Calculated properties

G0W0@ωB97X-D3(BJ)//ωB97X-D3(BJ) gives gaseous TeCl(OtBu) (name: (tert-butoxo)chlorotellurium) (remark: not checked against measurements) a binding energy of occupied level 2 counted down from the HOMO, degenerate levels counted once of 10.6 eV, a binding energy of occupied level 3 counted down from the HOMO, degenerate levels counted once of 11.0 eV, a binding energy of occupied level 4 counted down from the HOMO, degenerate levels counted once of 11.8 eV, a binding energy of occupied level 5 counted down from the HOMO, degenerate levels counted once of 12.1 eV, a binding energy of occupied level 6 counted down from the HOMO, degenerate levels counted once of 12.5 eV and a binding energy of occupied level 7 counted down from the HOMO, degenerate levels counted once of 12.9 eV.

G0W0@ωB97X-D3(BJ)//ωB97X-D3(BJ) predicts that gaseous AlMe (name: methylaluminium) (remark: not checked against measurements) has a binding energy of occupied level 2 counted down from the HOMO, degenerate levels counted once of 12.3 eV, a binding energy of occupied level 3 counted down from the HOMO, degenerate levels counted once of 13.8 eV and a binding energy of occupied level 4 counted down from the HOMO, degenerate levels counted once of 21.8 eV.

G0W0@ωB97X-D3(BJ)//ωB97X-D3(BJ) gives gaseous InMe(OMe)2 (name: dimethoxo(methyl)indium) (remark: not checked against measurements) a binding energy of occupied level 2 counted down from the HOMO, degenerate levels counted once of 10.2 eV, a binding energy of occupied level 3 counted down from the HOMO, degenerate levels counted once of 10.6 eV, a binding energy of occupied level 4 counted down from the HOMO, degenerate levels counted once of 11.5 eV, a binding energy of occupied level 5 counted down from the HOMO, degenerate levels counted once of 14.1 eV, a binding energy of occupied level 6 counted down from the HOMO, degenerate levels counted once of 14.5 eV and a binding energy of occupied level 7 counted down from the HOMO, degenerate levels counted once of 14.6 eV.

G0W0@ωB97X-D3(BJ)//ωB97X-D3(BJ) gives gaseous AlCl2(NC4H8) (name: dichloro(pyrrolidino)aluminium) (remark: not checked against measurements) a binding energy of occupied level 2 counted down from the HOMO, degenerate levels counted once of 11.8 eV, a binding energy of occupied level 3 counted down from the HOMO, degenerate levels counted once of 12.0 eV, a binding energy of occupied level 4 counted down from the HOMO, degenerate levels counted once of 12.1 eV, a binding energy of occupied level 5 counted down from the HOMO, degenerate levels counted once of 12.1 eV, a binding energy of occupied level 6 counted down from the HOMO, degenerate levels counted once of 12.3 eV and a binding energy of occupied level 7 counted down from the HOMO, degenerate levels counted once of 12.5 eV.

G0W0@ωB97X-D3(BJ)//ωB97X-D3(BJ) predicts that gaseous GaMe3 (name: trimethylgallium (TMGa)) (remark: not checked against measurements) has a binding energy of occupied level 2 counted down from the HOMO, degenerate levels counted once of 13.6 eV, a binding energy of occupied level 3 counted down from the HOMO, degenerate levels counted once of 13.9 eV, a binding energy of occupied level 4 counted down from the HOMO, degenerate levels counted once of 21.6 eV, a binding energy of occupied level 5 counted down from the HOMO, degenerate levels counted once of 22.1 eV and a binding energy of occupied level 6 counted down from the HOMO, degenerate levels counted once of 25.4 eV.

G0W0@ωB97X-D3(BJ)//ωB97X-D3(BJ) predicts that gaseous SnF4(OH2) (name: aquatetrafluorotin) (remark: not checked against measurements) has a binding energy of occupied level 2 counted down from the HOMO, degenerate levels counted once of 15.0 eV, a binding energy of occupied level 3 counted down from the HOMO, degenerate levels counted once of 15.3 eV, a binding energy of occupied level 4 counted down from the HOMO, degenerate levels counted once of 16.5 eV, a binding energy of occupied level 5 counted down from the HOMO, degenerate levels counted once of 16.7 eV, a binding energy of occupied level 6 counted down from the HOMO, degenerate levels counted once of 17.7 eV and a binding energy of occupied level 7 counted down from the HOMO, degenerate levels counted once of 19.5 eV.